HISS predicts that N_i near the a-HfO2/a-InGaZn4O7 interface (0.6 Å into the amorphous HfO2 from interface 2, bonded to 3 O at charge +5, bonded to 1 Hf + 1 In + 1 O + 1 Zn at charge -1, Fermi level at the VBM of amorphous InGaZn4O7, against N2 molecules) (remark: one site in one model; includes a wider rearrangement of the stack; the defect moves or rebonds away from this site; not converged with the cell's size; not checked against measurements) has a formation energy (charge -1) of 6.90 eV. r2SCAN+rVV10//rev-vdW-DF2 predicts that HCO adsorbed on Ir(111) with a precoverage of 2.9 CH2CHCH2 nm⁻² (simulation cell of 1.03 nm² in the surface plane) (remark: the same calculation in rev-vdW-DF2 missed its lab check on clean surfaces) has a formation energy (against CH4(g), H2O(g) and H2(g)) of 1.23 eV and a change in adsorption energy from the clean surface (positive if weaker) of 0.04 eV. r2SCAN+rVV10//rev-vdW-DF2 predicts that a SiH3SiH2 surface species on NiSi(010) with Ni and Si in the outermost layer (axis lengths b < a < c) (remark: the same calculation in rev-vdW-DF2 missed its lab check) has a formation energy (against SiH4(g) and H2(g)) of -1.96 eV. r2SCAN+rVV10//rev-vdW-DF2 predicts that C2H5 on EtCp-precovered Rh(111) (1.9 EtCp/nm²) (simulation cell of 1.57 nm² in the surface plane) (remark: the same calculation in rev-vdW-DF2 missed its lab check on clean surfaces; the slab's lower magnetic state isn't used) has a formation energy (against CH4(g) and H2(g)) of 1.13 eV.